At the r2SCAN level, V<sub>2</sub>W<sub>3</sub> (P-1) shows an interband imaginary permittivity ε″ at 3 eV of 20 and an interband imaginary permittivity ε″ at 5 eV of 22. At the r2SCAN level, LiAg<sub>3</sub>Np<sub>2</sub>S<sub>6</sub> (C2/m) shows a density of states effective mass for electrons of 13 mₑ, a N<sub>c</sub> at room temperature of 1.2e+21 cm⁻³, an energy difference from the first conduction band to the next with the same spin of 0.00 eV, a m<sub>h</sub> of 1.7 mₑ, a valence band DOS mass of 3.3 mₑ and a valence band effective density of states N<sub>v</sub> at room temperature of 1.5e+20 cm⁻³. At the r2SCAN+rVV10 level, monoclinic C10H12AgN5O3 (C2/c, #15) shows a hole mass 2° off the ab-plane normal of 5.0 mₑ, a hole effective mass along the b axis of 11 mₑ and an effective mass of holes at 2° to the a-axis of 14 mₑ. At the r2SCAN level, HfZr<sub>3</sub>Ru<sub>4</sub> (Pmmm) shows a shortest Hf–Ru bond length of 2.80 Å and a shortest Zr–Ru bond length of 2.81 Å.